DFT results

crystal; symmetry; system; method; remark; result
the gas-phase dissociative ionization e⁻ + (CH2SiH2)3 → C3H11Si3 (SMILES [CH]1[SiH2]C[SiH2]C[SiH2]1) + H⁺ + 2 e⁻; -; parent molecule: 1,3,5-trisilacyclohexane; CCSD(T)//ωB97X-D3(BJ); not checked against measurements; thermochemical threshold energy at 0 K 17.80 eV
clean (111) facet of Cu; -; inhibitor layer of benzenethiol (bound by PhSH → C6H5S* + ½ H2), slab cell with a surface area of 1.48 nm²; rev-vdW-DF2//r2SCAN+rVV10; "r2SCAN+rVV10 missed its lab check on layers' densities and losses; the full layer is bonded otherwise than a lone molecule"; "reaction energy per added molecule (from 4.7 to 5.4 per nm²) -0.63 eV; reaction energy per added molecule (from 5.4 to 6.1 per nm²) 3.16 eV"
zinc oxide; P6_3mc, hexagonal; wurtzite phase, under pure shear stress on the (11-22) plane in the [11-2-3] direction; RPBE; -; "true shear stress (at 1.4% shear strain) 0.66 GPa; true shear stress (at 3.5% shear strain) 1.63 GPa; true shear stress (at 7% shear strain) 3.19 GPa; true shear stress (at 10.5% shear strain) 4.60 GPa; true shear stress (at 14% shear strain) 5.74 GPa; true shear stress (at 17.5% shear strain) 6.33 GPa"
monoclinic ZrO2(-111) hydroxylated to 4.5 bridged OH groups/nm²; -; "surface O atom (bonded to H and Zr; accepting an H bond from O; 0.4 Å above the adsorbate-free surface's top heavy atom) beside intact adsorbed SiMe3(NMe2), 0.75 nm⁻² coverage"; r2SCAN ΔSCF on r2SCAN+rVV10 geometries; "its lab check passed, but had no case like this; a bond of the surface opens"; "core-level O 1s binding energy (from the vacuum level of the adsorbate-free surface, calibrated to one measured line) 535.35 eV; core-level O 1s binding-energy shift (relative to the substrate's own line) 0.69 eV; initial-state part of the O 1s shift (relative to the substrate's own line) -0.36 eV; final-state (screening) part of the O 1s shift (relative to the substrate's own line) 1.05 eV"
a single Ru adatom at a B step (with a triangular microfacet) of Rh(111); -; -; transition-state theory on PBEsol; "the same calculation in r2SCAN+rVV10 missed its lab check on barriers; the adatom is metastable, as it's lower once it enters or rearranges the surface; functionals disagree on its spin; the prefactor is assumed, and may be tenfold off"; rate per path of descending the step by exchange (25 °C) 8.6e+10 s⁻¹
the gas-phase ligand exchange RhCp(CO)2 + AlH3 → RhH(CO)2 + AlH2Cp; -; -; ωB97X-D3(BJ); -; "Rh-H distance (new bond in the first product) 1.52 Å; Rh-H Mayer bond order (new bond in the first product) 0.92; Hirshfeld charge on the Rh in the first product 0.08 e; Al-C distance (new bond in the second product) 2.23 Å; Al-C Mayer bond order (new bond in the second product) 1.88; Hirshfeld charge on the Al in the second product 0.40 e"
clean W(110) single-crystal surface; -; ordered monolayer of the carboxylic acid C3H6O2 (R-COOH → RCOO* + ½ H2, R = ethyl), packing density 3.54 molecules/nm², 1 per supercell; r2SCAN+rVV10 on rev-vdW-DF2 geometries; "not checked against measurements; a carboxylate has bent over, and binds through its carbon too"; reaction energy per molecule (from the uncoated surface and the gas, negative if favourable) -2.39 eV
cassiterite (tin dioxide); -; substitutional F on the O site (FO), direction-averaged, defect charge +1, carrier-phonon scattering not included; r2SCAN + T-matrix and Boltzmann transport; "this method missed its lab check on dopants that give free carriers; the defect's scattering is probably a little low"; "lattice thermal conductivity at 300 K (1e17 defects/cm³) 47.1 W/(m K); lattice thermal conductivity at 300 K (1e18 defects/cm³) 47.1 W/(m K); lattice thermal conductivity at 300 K (1e19 defects/cm³) 46.7 W/(m K); lattice thermal conductivity at 300 K (1e20 defects/cm³) 43.0 W/(m K); lattice thermal conductivity at 300 K (1e21 defects/cm³) 28.4 W/(m K)"
dissociative attachment process e + SiHClI → I⁻ + SiHCl in the gas phase; -; -; PBE0-D3(BJ)//ωB97X-D3(BJ); not checked against measurements; thermochemical threshold energy at 0 K -0.82 eV
Ru(0001) with 8.9 F per nm² on its terrace; -; etch step *RuOF2 + *F → RuOF3(g) (the Ru is an adatom, and takes F from the terrace), 1.01 nm² cell; RPBE//r2SCAN+rVV10; "not checked against measurements; the open-shell product is less sure"; overall barrier (largest rise from any state to a later one, desorption included) 1.26 eV
amorphous InGaZnO4; -; "Zn atom (neighbours O at 1.94, 1.95, 1.95 and 2.22 Å; nearest metal In at 2.92 Å; 4.21 Å from the defect) at an O vacancy (charge +1; the missing O was bonded to 2 Ga and 2 Zn; nearest metals Ga at 1.6 Å, Zn at 1.9 Å, Zn at 2.4 Å, Ga at 2.4 Å and Zn at 3.5 Å)"; DFT (r2SCAN); "a learned potential made the glass; this form is never the stable one in HSE06"; "net s spin on the atom (in its PAW sphere) 0.003 electrons; net p spin on the atom (in its PAW sphere) 0.003 electrons; net d spin on the atom (in its PAW sphere) 0.001 electrons"
alpha-quartz SiO2; P3221; Sn on Si's site next to interstitial H, charge -1, atom: Sn with 3 O at 2.04 to 2.08 Å, part of the defect; PBEsol ΔSCF on r2SCAN geometries; such values missed their lab check, which had only other elements; core-level Sn 3d binding-energy shift (relative to Sn on Si's site at charge 0) -2.87 eV
amorphous multicomponent oxide with In, Ga and Zn cations in a mole ratio of 1:3:2; -; O atom (bonded to 1 Ga and 2 Zn at 1.82 to 2.07 Å), pristine, quenched model 4; HSE06 on r2SCAN geometries; "such values missed their lab check; a learned potential made the glass"; quadrupole coupling C_Q of ¹⁷O -2.90 MHz
baddeleyite-type hafnium oxide; -; F–H complex (F_i–H_i), charge -1, spin 1/2, about C1 symmetry, nucleus: F with 3 Hf at 2.10 to 2.49 Å and 2 O at 2.25 Å, part of the defect, 3.45 Å from the atom with the most spin; PBEsol on HSE06 geometries; this charge is never the stable one; net spin on the atom (in its Voronoi cell) 0.003 electrons
gaseous ReBr2; -; -; ωB97M-V//PBE0-D3(BJ); -; ground-state spin multiplicity 6
Ta(NH)Cl4* dissociation to TaNCl4* + H* over ε-TaN(10-11) with N termination; -; -; optB88-vdW//rev-vdW-DF2; "this method puts whole depositions too far uphill; a bond is so stretched that an adsorbate may be little more than its pieces"; reaction energy (each species adsorbed separately) 0.24 eV
elementary step CHCCHC* + O* → CCHCC* + OH* on Co(0001); -; -; RPBE//rev-vdW-DF2; not checked against measurements; reaction energy (each species adsorbed separately) 0.66 eV
HF2⁻ attack on a Sn(OH)3-OSn(OH)3 cluster representing SnO2 with Sn–O bond rupture in aqueous medium; -; no further explicit waters, etchant at 1 mol/L, a path on which the metal first binds the new group; LC-ωPBE-D3(BJ)/SMD//B3LYP-D4; "this method missed its lab check; the metal has fewer neighbors than in many solids, so may react far more easily than its film; the metal may hold too few waters; with so few waters the separated reactants lie too high, so the etchant seems too reactive; ωB97M-V's barriers on metals are below measured ones; forms with a further bridge, which can be much lower, were left out"; "Gibbs energy barrier at 25 °C (largest rise from the reactants or any minimum reached first, even off the path) 107.1 kJ/mol; log10 of the Eyring rate per bond in s⁻¹ (25 °C, 1 mol/L of etchant) -6.0"
c-[C(CH3)(O)CHCHCHCHCH]* → CH3C(O)CHCHCHCHCH* on Mo(110); -; -; harmonic transition-state theory on r2SCAN+rVV10//rev-vdW-DF2; the same calculation in rev-vdW-DF2 missed its lab check on barriers; "log10 of the forward rate constant in s⁻¹ (200 °C) 8.8; log10 of the forward rate constant in s⁻¹ (300 °C) 9.6; log10 of the forward rate constant in s⁻¹ (400 °C) 10.1; log10 of the backward rate constant in s⁻¹ (300 °C) 3.6"
EI fragmentation CO(OH)2 + e⁻ → [OH]⁺ + HOCO + 2e⁻ (gas phase); -; parent molecule: carbonic acid; PBE0-D3(BJ)//ωB97X-D3(BJ); -; thermochemical threshold energy at 0 K 17.70 eV
P63mc phase of GaN incorporating 1.2×10²¹ S atoms per cm³ in place of 2.78% of its N atoms; -; periodically repeated neutral dopants, lattice constants fixed at the undoped r2SCAN values, no SOC; HSE06 on r2SCAN geometries; this method missed its lab check; calculated change in the band gap on doping (between the host-like band edges) -0.083 eV
2×1-reconstructed Si(001), otherwise Cl-terminated; -; reaction Si2H6(g) → Si2H5* + H* (dissociative adsorption) at the two atoms of one dimer (bare Si and bare Si), lateral cell area of 2.36 nm²; HSE06-D3(BJ)//r2SCAN+rVV10 with a ωB97M-V cluster correction; r2SCAN+rVV10 missed its lab check on barriers; "activation barrier (from the adsorbed state) 0.35 eV; transition-state energy (relative to the separated reactants) -0.44 eV; reverse barrier 2.08 eV"
dissociation of adsorbed CH3CH2CH2CH3 into adsorbed CH3CH2CH2CH2 and H on Ni(111); -; -; harmonic transition-state theory on r2SCAN+rVV10//rev-vdW-DF2; the same calculation in rev-vdW-DF2 missed its lab check on barriers; "log10 of the forward rate constant in s⁻¹ (200 °C) 4.3; log10 of the forward rate constant in s⁻¹ (300 °C) 5.6; log10 of the forward rate constant in s⁻¹ (400 °C) 6.6; log10 of the backward rate constant in s⁻¹ (300 °C, per site at unit coverages) 6.0; log10 of the reaction probability per collision from the gas (300 °C) -5.0"
gas-phase unimolecular decomposition of the SiH2Cl cation to SiHCl + H⁺; -; -; ωB97M-V//ωB97X-D3(BJ); not checked against measurements; dissociation energy at 0 K 8.07 eV